## Ca2Zn3Ga5 [Ibam]
r²SCAN results
average Bader volume of Ca: 14.4 Å^3
average Bader volume of Zn: 18.6 Å^3
average Bader volume of Ga: 20.8 Å^3

## RbCe(SO₄)₂·H₂O [P2₁/c]
r2SCAN+U results
mean atoms-in-molecules (AIM) charge on Rb: 0.91 e
mean atoms-in-molecules (AIM) charge on Ce: 2.34 e
mean atoms-in-molecules (AIM) charge on H: 0.63 e
mean atoms-in-molecules (AIM) charge on S: 4.08 e
mean atoms-in-molecules (AIM) charge on O: -1.41 e

## RbBr₂F [P4/mmm]
r2SCAN+rVV10 results
E(VB) − E(VB−1): 0.29 eV

## azurite (Cu₃(CO₃)₂(OH)₂)
r2SCAN+U results
number of electrons in occupied 2p states per O atom: 4.9
normalized first moment of the occupied O 2p projected density of states about the VBM: -3.85 eV

## Sr₂MgPd₂ [C2/m]
r²SCAN results
Fermi-level density of states: 0.43 per eV per atom

## AgIn₅Ga₂ [Cmcm]
r²SCAN results
unscreened free-carrier plasma energy ħω_p: 7.06 eV
lowest of the three principal unscreened plasma energies: 6.12 eV
lowest plasmon frequency: 11.19 eV
plasmonic FOM (−Re ε/Im ε) at 633 nm: 1.9
solar absorptance at zero transmittance: 13 %
VLT (10 nm film): 14 %

## HgSnCl₄ [C2/c]
r2SCAN+rVV10 results
calculated min. direct gap: 2.82 eV
calculated band gap in the presence of spin-orbit coupling: 2.68 eV

## Li₃Co₄O₈ [R-3m]
r2SCAN+U results
mean atoms-in-molecules (AIM) charge on Li: 0.91 e
mean atoms-in-molecules (AIM) charge on Co: 1.53 e
mean atoms-in-molecules (AIM) charge on O: -1.11 e